With harmonic transition-state theory on rev-vdW-DF2, we obtain for cyclo[CCCH2CH2CCHCH2CH2]* + O* → cyclo[CCCH2CH2CHCCH2CH]* + OH* on Ir(211) (remark: this method missed its lab check on barriers; the barrier may be too low, as DFT didn't follow the whole path) a log10 of the forward rate constant in s⁻¹ (200 °C, per site at unit coverages) of -9.2, a log10 of the forward rate constant in s⁻¹ (300 °C, per site at unit coverages) of -5.3, a log10 of the forward rate constant in s⁻¹ (400 °C, per site at unit coverages) of -2.5 and a log10 of the backward rate constant in s⁻¹ (300 °C, per site at unit coverages) of -5.4.
With DD-r2SCAN, we obtain for Al on Ga's site in wurtzite GaN [P63mc] (in its lowest form at each charge) (remark: not checked against measurements) a relaxation volume (charge 0) of -1.9 Å³, a slope of the formation energy with tensile biaxial strain in the (001) plane (charge 0) of 34 meV/% and a slope of the formation energy with tensile strain under uniaxial stress along [100] (charge 0) of 11 meV/%.
Calculations on the etch step (*Si)3Si(OH) + H2O(g) + H2O(g) → (*Si)2Si(OH)2 + *SiH + H2O(g) (H2O breaking the Si-Si back bond, with a second H2O as the proton's relay) on hydrogen-terminated silicon (111) with one Si-H bond per top-layer atom (1.15 nm² surface cell) with HSE06-D3(BJ)//r2SCAN+rVV10 with a CCSD(T) cluster correction (remark: not checked against measurements) yield a co-adsorption energy of both molecules before reaction (negative if bound) of -0.77 eV, a reaction energy (from the separated reactants to the separated products) of 0.00 eV, a reaction energy (from the separated reactants to the adsorbed products, before desorption) of -0.24 eV and a desorption energy of the gaseous product of 0.25 eV.
Calculations on In_Zr in m-ZrO2 (q = -1, defect density 1×10²⁰ cm⁻³, RTA at 300 K, without phonon-carrier scattering) with PBEsol (partly with r2SCAN force constants) + T-matrix and Boltzmann transport (remark: the same calculation in r2SCAN missed its lab check on dopants that give free carriers; the defect's scattering is probably a little low; the host's anharmonic force constants fit less well than usual) yield a phonon frequency (below which 50% of the heat is carried) of 2.8 THz and a phonon mean free path (below which 50% of the heat is carried) of 27 nm.
With r2SCAN meta-GGA, we obtain for the Si_C-V_C complex in C [No. 227] (lowest formation energy configuration for each q) a transition level above valence band (0/-1) of 1.07 eV, a pressure coefficient of the transition level's height above the valence band (0/-1) of -1 meV/GPa and a pressure coefficient of the transition level's depth below the conduction band (0/-1) of 6 meV/GPa.
With r2SCAN meta-GGA, we obtain for wurtzite ZnO with 2.08% of the anions replaced by Se (monodomain state, Zn48O47Se cell at its equilibrium lattice parameters) (remark: not checked against measurements) an elastic constant C11 of 205 GPa, an elastic constant C12 of 125 GPa, an elastic constant C13 of 110 GPa, an elastic constant C33 of 217 GPa and an elastic constant C44 of 38 GPa.
With ωB97M-V//ωB97X-D3(BJ), we obtain for the gas-phase ion-pair dissociation e⁻ + NiCl(NH2) → Ni(NH2)⁺ + Cl⁻ + e⁻ (remark: not checked against measurements) a thermochemical threshold energy at 0 K of 8.19 eV.
Calculations on an isolated pair of neutral Na and Kr atoms (lowest electronic state found, head-on collision, by centre-of-mass energy) with scalar-relativistic PBE0 (remark: not checked against measurements) yield a distance of closest approach (at 1000 eV) of 0.4669 Å and a distance of closest approach (at 3000 eV) of 0.3058 Å.
Calculations on Mn_Ga in InGaZnO4 [No. 10] (Ga and Zn ordered in rows, charge 0, spin 2, about Cs symmetry, nucleus: In with 6 O at 2.14 to 2.25 Å, 3.63 Å from the atom with the most spin, mean of 2 alike) with DD-PBE0 on HSE06 geometries (remark: the sign means little, as η is near 1) yield a quadrupole coupling eQVzz/h of ¹¹⁵In of -160 MHz.
With B2GP-PLYP-D3(BJ)//ωB97X-D3(BJ), we obtain for gaseous Ta(NtBu)⁺ (singlet, cation of: (tert-butylimido)tantalum) (remark: a ground state's spin is unsure) an electronic energy of the triplet relative to the singlet of 0.09 eV.
Calculations on perovskite BaTiO3 (stress-free, space group R3m, pseudocubic axes a ≤ b ≤ c) with DFT-LDA (remark: the same calculation in PBEsol on the r2SCAN+rVV10 structure missed its lab check) yield an optical permittivity along a of 6.27, an optical permittivity along b of 6.27 and an optical permittivity along c of 6.30.
With ωB97X-D3(BJ), we obtain for gaseous Te(SiMe3)F⁻ (doublet, rearranged, anion of: fluoro(trimethylsilyl)tellurium) a Hirshfeld charge on the Te atom of -0.33 e, a Hirshfeld charge on the F atom of -0.29 e, a Hirshfeld spin population on the Te atom of 0.92 and a Hirshfeld spin population on the F atom of 0.02.